DFT results

The etch step *Ti + *OH + HCl(g) + H2O(g) → *Ti-Cl + H2O(g) + H2O(g) (HCl turning OH into H2O, with H2O as the proton's relay) on hydroxylated anatase TiO2(001) carrying 4.7 singly coordinated OH per nm² (surface unit cell of 1.28 nm²) was studied in HSE06-D3(BJ)//r2SCAN+rVV10 (remark: not checked against measurements; a barrierless path may exist; a higher saddle may lie on the way; the saddle covers only a later part of the step; the saddle covers only part of the step), where its reverse barrier (from the adsorbed products) equals 0.41 eV.
Within rev-vdW-DF2//r2SCAN+rVV10, the etch step (*Si)2(*SiH)SiF + HF(g) + H2O(g) → (*Si)(*SiH)SiF2 + *SiH + H2O(g) (HF breaking the Si-Si back bond, with H2O as the proton's relay; biaxially strained by -2%) on H-terminated Si(100)-(2×1) (one H per dimer atom) (1.14 nm² supercell) (remark: r2SCAN+rVV10 missed its lab check on barriers; a higher saddle may lie on the way; the saddle covers only a later part of the step; the saddle covers only part of the step) is found to have a reverse barrier (from the adsorbed products) of 1.39 eV.
The etch step (*CH2)SiF2(CH3) + HF(g) + NH3(g) → *CH3 + NH3(g) + SiF3(CH3)(g) (HF breaking the last Si-C back bond, with NH3 as the proton's relay) on α-cristobalite SiO2(101) at a single-silanol coverage of 4.9 groups/nm² (1.63 nm² supercell) was studied in HSE06-D3(BJ)//r2SCAN+rVV10 with a CCSD(T) cluster correction (remark: r2SCAN+rVV10 missed its lab check on barriers; a higher saddle may lie on the way; the saddle covers only a later part of the step; the saddle covers only part of the step), where its reverse barrier (from the adsorbed products) equals 2.43 eV.
a Si dangling bond (backed by three O) near the interface of SiO2 on Si(001) (model 2) (2.6 Å into the amorphous SiO2 from interface 1, total charge +1, reaction: Si-H + H on an anion → bare Si + H2) was studied in HISS (remark: one path at one site in one model; the same calculation in HSE06 missed its lab check), where its reverse barrier equals 0.42 eV.
The reaction O-H* + SiMe2(NMe2)2 → O-SiMe2(NMe2)* + HNMe2 (first ligand exchange) on monoclinic HfO2(-111) with hydroxyl coverages of 2.3 OH/nm² (terminal) and 2.3 OH/nm² (bridging) (surface cell area 1.31 nm²) was studied in ωB97M-V//r2SCAN+rVV10 (remark: r2SCAN+rVV10 missed its lab check on barriers; a higher saddle may lie on the way; a lower path may exist; other bonds change too; the barrier may be largely the molecule's release from another site), where its reverse barrier (from the adsorbed products) equals 1.30 eV.
a C DB (C3≡C•, central C on a top-layer Si site) near the SiO2/4H-SiC interface (polar faces, model 4) (0.9 Å into the 4H-SiC from interface 1, the Si face, (0001), of 4H-SiC against SiO2, total charge 0, reaction: C-H → bare C + H on a nearby anion) was studied in RPBE (remark: one path at one site in one model; the products have a lower arrangement; the same calculation in HSE06 missed its lab check), where its reverse barrier equals 0.20 eV and its reaction energy (final less initial state) equals 3.62 eV.
Within HSE06-D3(BJ)//r2SCAN+rVV10 with a ωB97M-V cluster correction, the etch step (*Si)SiF3 + HF(g) + H2O(g) → *SiH + H2O(g) + SiF4(g) (HF breaking the last Si-Si back bond, with H2O as the proton's relay; once the site has reacted with 2 HF) on Si0.5Ge0.5(100)-(2×1), with one H on each dimer atom (at the Si that starts bonded to F at 1.58, F at 1.59, F at 1.59 and Si at 2.33 Å, whose 2.33 Å bond breaks, 1.22 nm² cell) (remark: r2SCAN+rVV10 missed its lab check on barriers; a higher saddle may lie on the way; may include the relief of strain in an etched pit; one random arrangement of the alloy; the saddle covers only a later part of the step; the saddle covers only part of the step) is found to have a reverse barrier (from the adsorbed products) of 2.98 eV.
The etch step (*Ge)GeF3 + HF(g) + NH3(g) → *GeH + GeF4(g) + NH3(g) (HF breaking the last Ge-Ge back bond, with NH3 as the proton's relay; once the site has reacted with 2 HF) on Ge(110) covered by 1 ML H (one per top Ge atom) (surface unit cell of 1.36 nm²) was studied in RPBE//r2SCAN+rVV10 (remark: r2SCAN+rVV10 missed its lab check on barriers; a higher saddle may lie on the way; a lower path may exist; the saddle covers only a later part of the step; the saddle covers only part of the step), where its reverse barrier (from the adsorbed products) equals 0.53 eV.
Within RPBE//r2SCAN+rVV10, the reaction Ge2H6(g) → GeH3* + GeH3* (dissociative adsorption; GeH3 goes to the Sn atom and GeH3 to the Ge atom) at the two atoms of one dimer (bare Ge and bare Sn) on otherwise H-covered Ge(001) with a (2×1) reconstruction (surface cell area 2.56 nm²) (remark: r2SCAN+rVV10 missed its lab check on barriers; a lower path may exist; other bonds change too; the product isn't quite the equation's) is found to have a reverse barrier of 0.92 eV.
O-vacancy defect near the interface of an amorphous SiO2 film on amorphous InGaZnO4 (3.3 Å into the amorphous InGaZnO4 from interface 1, total charge +1, reaction: H in the O vacancy → the vacancy + H on a nearby anion) was studied in hybrid DFT (HSE06) (remark: one path at one site in one model; not checked against measurements), where its reverse barrier equals 1.50 eV.
an unsaturated bond on a Ga atom bonded to three N atoms, close to the interface of SiO2 on the polar faces of GaN (0.7 Å into the GaN from interface 1, the Ga face, (0001), of GaN against SiO2, total charge 0, reaction: Ga-H + H′2 → Ga-H′ + HH′) was studied in HISS (remark: one path at one site in one model; an end point may not be fully relaxed; more than one step, with one saddle converged; the path dips below its end; not checked against measurements), where its reverse barrier equals 1.15 eV.
The ligand transfer O* + CCl4 → O-CCl3* + Cl*, which hands Cl to a top Sn atom (originally bonded to 5 O) on uncovered (110) surface of SnO2 in the rutile structure (surface unit cell of 1.29 nm²) was studied in HSE06-D3(BJ)//r2SCAN+rVV10 (remark: not checked against measurements; other bonds change too; sensitive to the slab's thickness; the saddle covers only part of the step; the saddle may be that of another motion), where its reverse barrier equals 3.39 eV.